Computed values

| formula | space group | case | method | result | observed |
|---|---|---|---|---|---|
| CrLiTeS | I4$_1$md, #109 | - | GGA-PBE | density 4.75 g/cm³; energy relative to competing phases 61 meV/atom; cohesive energy per atom 3.51 eV per atom | - |
| Li$_2$KSb | Fm$\bar{3}$m, #225 | - | r²SCAN | density 3.11 g/cm³; energy relative to competing phases 72 meV/atom; cohesive energy per atom 2.26 eV per atom | - |
| Nb$_5$CeO$_{14}$ | P2$_1$/m, #11 | - | r²SCAN | density 5.08 g/cm³; energy relative to competing phases 47 meV/atom; cohesive energy per atom 6.79 eV per atom | - |
| ScAgP$_2$S$_6$ | P$\bar{3}$1c, #163 | - | GGA-PBE | density 2.68 g/cm³; energy relative to competing phases -25 meV/atom; cohesive energy per atom 3.86 eV per atom | - |
| MnCaO$_4$ | I4$_1$/amd, #141 | - | r²SCAN | density 3.26 g/cm³; energy relative to competing phases 41 meV/atom; cohesive energy per atom 4.93 eV per atom; density of states at the Fermi level 0.45 per eV per atom | - |
| magnesium dibromide | Fd$\bar{3}$m, #227 | no spin | r2SCAN+rVV10 | density 3.86 g/cm³; cohesive energy per atom 3.29 eV per atom | MgBr2 (P-3m1): density 3.7 g/cm³ (298 K), cohesive energy 3.12 eV per atom (heats of formation) |
| potassium azide | P2/m, #10 | - | r²SCAN | density 1.98 g/cm³; cohesive energy per atom 3.97 eV per atom | KN3 (I4/mcm): density 2.04 g/cm³ (293 K) |
| cesium hydrogen sulfide | P4mm, #99 | - | r²SCAN | density 3.43 g/cm³; cohesive energy per atom 2.91 eV per atom | - |
| Ni$_3$Sb | I4/mmm, #139 | no spin | r²SCAN | density 9.85 g/cm³; cohesive energy per atom 4.21 eV per atom; density of states at the Fermi level 0.779 per eV per atom | - |
| LaThVN4 | P21 | - | r2SCAN+rVV10 | density 7.22 g/cm³; energy relative to competing phases 49 meV/atom; cohesive energy per atom 6.55 eV per atom | - |
| TlCs$_3$Br$_6$ | R$\bar{3}$c, #167 | - | r2SCAN+rVV10 | density 4.71 g/cm³; energy relative to competing phases 65 meV/atom; cohesive energy per atom 2.82 eV per atom | - |
| KCo2ScO4 | P-3m1 | - | r2SCAN+rVV10 | density 4.44 g/cm³; energy relative to competing phases 75 meV/atom; cohesive energy per atom 5.40 eV per atom | - |
| LaTeI | P2$_1$/c, #14 | - | r2SCAN+D4 | density 5.49 g/cm³; energy relative to competing phases 28 meV/atom | - |
| Mn$_7$La$_2$O$_{10}$ | I$\bar{4}$m2, #119 | - | r2SCAN+U | density 5.14 g/cm³; energy relative to competing phases 110 meV/atom | - |
| Sc$_2$Ac$_2$SrO$_7$ | I4/mmm, #139 | - | r²SCAN | density 6.95 g/cm³; energy relative to competing phases 44 meV/atom; cohesive energy per atom 6.69 eV per atom | - |
| MgNiMn3O8 | Cm | - | GGA-PBE | density 4.68 g/cm³; energy relative to competing phases 18 meV/atom; cohesive energy per atom 5.02 eV per atom | - |
| β-trilead bis(orthophosphate) | - | - | r²SCAN | density 7.62 g/cm³; energy relative to competing phases 15 meV/atom; cohesive energy per atom 4.97 eV per atom | Pb3(PO4)2 (C2/c): density 7.45 g/cm³ |
| K$_3$RbBr$_4$ | Pm$\bar{3}$m, #221 | - | r2SCAN+rVV10 | density 2.98 g/cm³; energy relative to competing phases 8 meV/atom; cohesive energy per atom 3.16 eV per atom | - |
| ZnNiCr$_8$ | P4mm, #99 | - | GGA-PBE | density 7.45 g/cm³; energy relative to competing phases 92 meV/atom; cohesive energy per atom 3.84 eV per atom; density of states at the Fermi level 0.43 per eV per atom | - |
| Sc2RhPt | Fm-3m, cubic | - | GGA-PBE | density 9.23 g/cm³; energy relative to competing phases 11 meV/atom; cohesive energy per atom 5.98 eV per atom; density of states at the Fermi level 0.58 per eV per atom | - |
| NaRbO$_2$ | Pmmn, #59 | - | r²SCAN | density 3.58 g/cm³; energy relative to competing phases 17 meV/atom; cohesive energy per atom 3.02 eV per atom | - |
| vanadium(III) nitride | P6$_3$/mmc, #194 | - | GGA-PBE | density 6.21 g/cm³; cohesive energy per atom 6.38 eV per atom; density of states at the Fermi level 0.55 per eV per atom | VN (NaCl type, Fm-3m): cohesive energy 6.24 eV per atom; VN (phase not stated): density 6.13 g/cm³ (cubic) |
| PbRhMgSc | F$\bar{4}$3m, #216 | - | r²SCAN | density 8.50 g/cm³; energy relative to competing phases 196 meV/atom; cohesive energy per atom 3.91 eV per atom | - |
| SnPt$_2$Y$_2$ | P4/mbm, #127 | - | GGA-PBE | density 10.23 g/cm³; cohesive energy per atom 5.65 eV per atom; density of states at the Fermi level 0.46 per eV per atom | - |